Simulation summary

We ran r2SCAN meta-GGA on the Si(001)–Ta<sub>2</sub>Si interface, with interfacial Er and found that its interfacial energy γ is 1.04 J/m^2. We ran r2SCAN+rVV10 with HSE06 band edges on the VN(100)/monolayer PtS<sub>2</sub> junction (remark: the sheet didn't stay whole; this method failed a lab check: a barrier's change between two contacts, against spectra) and found that its φ<sub>Bn</sub> is 0.802 eV and its φ<sub>Bp</sub> is 1.848 eV.